Calculated properties

a-HfO₂ with F coverage of 6.7 nm⁻², C atom (in C2H3O2; bonded to 2 O and C) of reacted acetic acid (split into C2H3O2 (on Hf) and H (on O)), θ = 0.84 nm⁻² by r2SCAN+rVV10 (remark: one small patch, and a learned potential made the glass; the surface is metastable, as it has a lower form; other products may be lower) => interatomic distance between bonded C and O atoms 1.27 Å, interatomic distance between bonded C atoms 1.49 Å, height above the topmost non-hydrogen atom of the adsorbate-free surface -0.5 Å
alpha-quartz SiO₂ (No. 154), Al–C defect pair (Al_Si–C_O), charge state +1, C1 symmetry by RPBE at r2SCAN's lattice => length of the defect's C-O bond 1.296 Å
bare NiAl(110) surface, C atom (bonded to O and Co, and to Ni of the surface; one of 2 alike) of intact adsorbed CoCp(CO)2, θ = 1.08 nm⁻² by r2SCAN+rVV10 => interatomic distance between bonded C and O atoms 1.18 Å, interatomic distance between bonded C and Co atoms 1.89 Å, interatomic distance of the C-Ni bond (adsorbate to substrate) 1.87 Å, height above the topmost non-hydrogen atom of the adsorbate-free surface 1.9 Å
α-Al₂O₃ (No. 167), interstitial C atom (Cᵢ), charge state 0, C1 symmetry by DFT (r2SCAN) => length of the defect's C-O bond 1.310 Å, net integrated spin magnetization 0 μB